DFT results

| compound | space group | method | C11 [GPa] | C12 [GPa] | C13 [GPa] | C33 [GPa] | C44 [GPa] |
|---|---|---|---|---|---|---|---|
| NdY2O4Cl | P4/mmm | SevenNet-0 (machine-learned potential) | 149.2 | 59.97 | 21.21 | 91.93 | -30.01 |